DFT results

We ran PBEsol on NiAl3 in R-3m and found that its average volume per atom is 14.2 Å^3/atom.